Computed values

[DFT (r2SCAN)] β-lead fluoride (110), a half-occupied layer of PbF2 termination above PbF2: E_surf = 0.3 J/m^2
[DFT (r2SCAN)] V3SiC (Pnma), (100) surface, ending in V (out of VC) over V, C (out of VC) and Si: E_surf = 3.5 J/m^2
[DFT (r2SCAN)] Al6La2PtSi4 (0001) (R-3m, no. 166), Al termination above Si: E_surf = 1.0 J/m^2
[DFT (r2SCAN)] CsN3O4 (cesium dinitramide) (Pca21, no. 29), (110)-oriented surface, Cs termination above O and Cs: E_surf = 0.2 J/m^2
[r2SCAN+rVV10] As2Ba2Ge (001) (P21/c, no. 14), Ge termination above Ba: E_surf = 0.6 J/m^2
[DFT (r2SCAN)] MoN4Ti3 (110) (Pm-3m, no. 221), a half-occupied layer of Ti2N2 termination above TiMoN2: E_surf = 2.1 J/m^2
[DFT (r2SCAN)] CaGaLiN2 (010) (P21/c, no. 14), LiN termination above CaGaN: E_surf = 1.5 J/m^2
[r2SCAN+rVV10] trigonal antimony triiodide (10-14), I (out of SbI2) termination above a half-occupied layer of I, SbI (out of SbI2) and SbI2: E_surf = 0.2 J/m^2